The reaction Hf* + 4 F* + 3 H2(g) → Hf vacancy + HfH3F(g) + 3 HF(g) at a top Hf atom (originally bonded to 6 F) on (-111) HfF4 (1.78 nm² supercell) was studied in HSE06-D3(BJ)//r²SCAN+rVV10 (remark: r2SCAN+rVV10 missed its lab check on which materials etch), where its overall reaction energy per atom removed equals 9.18 eV.